Simulation summary

formula  space group  case  method  remark  result
a-In-Zn-O (cation ratio In:Zn = 2:1)  -  O atom (bonded to 3 In and 1 Zn; 2.87 Å from the defect) at interstitial H (charge -1; as a hydroxyl; nearest metals In at 2.5 Å, Zn at 2.6 Å, In at 2.7 Å, In at 2.9 Å and In at 2.9 Å)  HSE06 on r2SCAN geometries  such values missed their lab check; a learned potential made the glass; it may ionize in a larger cell; metals trap two of the electrons, and in HSE06 such forms are almost never as stable as charge +1; includes a lasting rearrangement of the glass; the sign means little, as η is near 1  ¹⁷O quadrupole coupling constant (C_Q) -2.14 MHz
a-Si3N4 surface bearing 4.3 NH2 groups and 4.3 NH groups per nm²  -  reaction [C5H7O2]* + Ru(C6H6)(chd) → [C5H7O2]Ru(C6H6)* + chd (Ru(C6H6)(chd) = (benzene)(1,3-cyclohexadiene)ruthenium) at a full inhibitor layer of acetylacetone (enol) (bound by Hacac + NH2* → C5H7O2* + NH3; 3.4 per nm²), less one molecule per cell,, 1.16 nm² cell  r2SCAN+rVV10  not checked against measurements; its edge-sharing tetrahedra may be unusually reactive; one patch of a glass that a learned potential made; the slab has a lower form  overall reaction energy, separated reactants to separated products 1.40 eV
cleavage of fluorine from surface-bound AlF2, with AlF and F both staying adsorbed, on Al3Ta(110) terminated by aluminum  -  -  harmonic transition-state theory on rev-vdW-DF2  this method missed its lab check on barriers  200 °C forward rate constant, log10(k/s⁻¹) 6.2; 300 °C forward rate constant, log10(k/s⁻¹) 7.5; 400 °C forward rate constant, log10(k/s⁻¹) 8.3; 300 °C reverse rate constant per site at unit coverages, log10(k/s⁻¹) 12.8
a-HfO2 slab with 6.7 surface OH per nm²  -  reaction PH3 → PH2* + H* (with the H going to the surface's O), 1.19 nm² cell, gas at 10 Pa  transition-state theory on rev-vdW-DF2//r2SCAN+rVV10  this method missed its lab check on sticking probabilities; one patch of a glass that a learned potential made; other bonds change too; the product can fall back, so it assumes a further step that takes 1 s  lg(r_net / s⁻¹) per site, competing pathways excluded, T = 150 °C -14.9; lg(r_net / s⁻¹) per site, competing pathways excluded, T = 250 °C -14.3; lg(r_net / s⁻¹) per site, competing pathways excluded, T = 350 °C -13.9; lg(r_net / s⁻¹) per site, competing pathways excluded, T = 450 °C -13.6
zinc-blende AlSb  -  iron atom occupying an aluminum lattice site  DD-RSH-CAM  this method missed its lab check on levels  FWHM at 300 K of the luminescence from electron capture by a centre of charge 0 0.19 eV
single gas-phase pair of neutral Li and Sb atoms  -  lowest electronic state found, relative to the separate atoms  scalar-relativistic PBE0  not checked against measurements  two-body interaction energy at 1.4 Å separation 8.117 eV; two-body interaction energy at 1.5 Å separation 5.871 eV; two-body interaction energy at 1.6 Å separation 3.992 eV; two-body interaction energy at 1.8 Å separation 1.383 eV; two-body interaction energy at 2 Å separation -0.134 eV; two-body interaction energy at 2.2 Å separation -1.054 eV
Hf(MeCp)2Me(OMe) adsorbed on α-cristobalite SiO2(101) with 2.4 OSiMe3 and 2.4 OH per nm²  -  coverage 0.61 per nm², intact  HSE06-D3//r2SCAN+rVV10  not checked against measurements; one of several forms of this termination  binding energy to the surface (negative if bound) -0.81 eV
Al3Hf  #139  D022 structure  r2SCAN + defect scattering theory  not checked against measurements; spin-orbit coupling would change it  dilute-limit defect resistivity per at.% of excess Hf, compensated by Hf antisites on the Al 2b sublattice 7.91 uOhm cm
heavily bismuth-doped 3C-SiC (F-43m, doping concentration 1.8×10²¹ cm⁻³, 3.7% C-site substitution)  -  periodic array of neutral dopants, at the undoped r2SCAN lattice, no spin-orbit coupling  r²SCAN  not checked against measurements; the valence band edge is ill-defined  calculated mean energy of the in-gap impurity band above the valence band maximum 0.60 eV; calculated energy of the in-gap impurity band bottom with respect to the valence band edge 0.18 eV; calculated E_max(in-gap impurity band) − Ev 1.00 eV; in-gap impurity band (IB) occupancy 100 %; weight of the in-gap impurity states on the Bi site 30 %; weight on the first coordination shell of Bi of the impurity band (IB) within the bandgap 16 %
HfSiO4  #141  fluorine atom occupying an oxygen lattice site, charge +1, atom: Hf with 7 O at 2.03 to 2.29 Å and 1 F at 2.28 Å, 2.3 Å from the defect  PBEsol ΔSCF on r2SCAN geometries  such values missed their lab check, which had only other elements; the frozen core may make Hf's shifts 10 to 20% too large  binding-energy shift of the Hf 4f photoemission peak from its position in the defect-free material 0.57 eV
decomposition CH3Cl* → CH3* + Cl* over Ni-terminated δ-Ni2Si(100), indexed with b < a < c  -  -  harmonic transition-state theory on RPBE//rev-vdW-DF2  -  200 °C forward rate constant, log10(k/s⁻¹) 3.7; 300 °C forward rate constant, log10(k/s⁻¹) 5.2; 400 °C forward rate constant, log10(k/s⁻¹) 6.3; 300 °C reverse rate constant per site at unit coverages, log10(k/s⁻¹) -1.5; log10 of the reaction probability per gas-surface collision at 300 °C -8.3
the gas-phase dissociative electron attachment e⁻ + AlMe2(NEt2) → AlMe2⁻ + NEt2  -  -  PBE0-D3(BJ)//ωB97X-D3(BJ)  not checked against measurements  0 K thermochemical threshold energy 3.03 eV
Ru(0001) + 1.0 Br nm⁻² (terrace)  -  etch step *Ru + *Br → RuBr(g) (the Ru is an adatom, and takes Br from the terrace), 1.01 nm² cell  transition-state theory on r2SCAN+rVV10  not checked against measurements; a structure isn't fully relaxed; the products lie above the transition state  decimal logarithm of the rate constant for surmounting the barrier (s⁻¹) at T = 25 °C 5.7; decimal logarithm of the rate constant for surmounting the barrier (s⁻¹) at T = 250 °C 8.8; decimal logarithm of the rate constant for surmounting the barrier (s⁻¹) at T = 600 °C 10.4
gas-phase reaction Al(CH3)3 + Si(NH2)4 → Al(NHSi(NH2)3)(CH3)2 + CH4  -  second reactant: a molecular model of an amino group; surface modeled: silicon nitride  ωB97M-V//ωB97X-D3(BJ)  not checked against measurements  ΔH‡(298 K) relative to separated reactants on the singlet surface 13.2 kJ mol⁻¹
IrTe2  #12  r2SCAN structure, axes b < c < a  r2SCAN+SOC  -  average Fermi velocity 4.72 ×10⁵ m/s
*(CH3)3CN + *O → *CH3C(CH2)(CH3)N + *OH on Mo(111)  -  -  harmonic transition-state theory on optB88-vdW//rev-vdW-DF2  the same calculation in rev-vdW-DF2 missed its lab check on barriers  log10 k_fwd (s⁻¹ per site, unit coverages) at 200 °C 2.5; log10 k_fwd (s⁻¹ per site, unit coverages) at 300 °C 4.2; log10 k_fwd (s⁻¹ per site, unit coverages) at 400 °C 5.4; 300 °C reverse rate constant per site at unit coverages, log10(k/s⁻¹) 8.0
pristine RuAl(110)  -  surface Al atom (bonded to 6 Ru and 4 Al, and to Al of the adsorbate; 0.1 Å below the adsorbate-free surface's top heavy atom) beside intact adsorbed AlMeCl2, coverage 1.00 per nm²  r2SCAN on r2SCAN+rVV10 geometries  at best metastable, as a reacted form is lower  Q_Bader of Al (ground state) 1.75 e; QTAIM charge of Al in the presence of the core hole, including the hole's charge 0.15 e
atomic C adlayer on Si-terminated C54-TiSi2(111)  -  1.36 nm² cell  r2SCAN+rVV10//rev-vdW-DF2  not checked against measurements  mean formation energy per adsorbate at 0.7 per nm², against CH4(g) and H2(g) 1.87 eV; mean formation energy per adsorbate at 4.4 per nm², against CH4(g) and H2(g) 1.74 eV
4H-SiC  -  mercury atom occupying a silicon lattice site, on the hexagonal site of Si, net spin 1 μB at charge -1 and 0 μB at charge -2  HSE  -  (−1/−2) level relative to the valence band maximum 1.54 eV; (−1/−2) level's depth below the conduction band minimum 1.60 eV
interstitial B in a stack of orthorhombic Hf0.5Zr0.5O2 between TiN(111) electrodes with 5.6 more O per nm²  -  1.6 Å from the electrode's outer plane at interface 1, 6.3×10¹³ per cm²  GGA-PBEsol  one site in one model; the defect moves or rebonds away from this site  electrons donated by the defect to the electrode (Bader) -0.12; Bader charge on B -0.83 e
α-Al2O3  #167  pair made of a carbon atom occupying an aluminum lattice site and a carbon atom occupying an oxygen lattice site, charge +3, C1 symmetry, atom: the defect's C with the shorter distance to its nearest O, with 3 O and 1 C as neighbours  r²SCAN  the structure may be metastable in r2SCAN  largest principal self-force constant with all other atoms frozen 57.2 eV/Å²; intermediate principal value of the onsite force-constant tensor Φii (all other atoms clamped) 42.7 eV/Å²; self-force constant along the softest principal axis with the rest of the lattice frozen 23.6 eV/Å²
clean (100)-oriented tungsten surface  -  one impact of a neutral 25 eV He atom, incident along the normal, on a line that passes 1.29 Å from W at the top and 1.64 Å from W at the top, slab at 0 K, at the moment of the greatest force on the projectile  RPBE on r2SCAN geometries  not checked against measurements; one trajectory, not a mean  relative potential energy (reference: substrate at rest, projectile far from the surface) 18.58 eV
zincite (ZnO)  -  tin atom occupying a zinc lattice site, charge +1, spin 1/2, about C3v symmetry, nucleus: O with 1 Sn at 2.02 Å and 3 Zn at 2.04 Å, 2.02 Å from the atom with the most spin, mean of 4 alike  r2SCAN on HSE06 geometries  probably depends on the cell's size; in a test radical the isotropic part was over 25% off the all-electron value  ¹⁷O Fermi contact term -105 MHz; A_dip(¹⁷O) (A∥ = A_iso + 2A_dip) -7.07 MHz
C2H4* dissociation to CH2CH* and H* on the Mo/N termination of β-Mo2N(001)  -  -  optB88-vdW//rev-vdW-DF2  the same calculation in rev-vdW-DF2 missed its lab check  energy barrier for the surface reaction from the adsorbed initial state 0.59 eV; transition-state energy referenced to the vapor-phase reactant -0.82 eV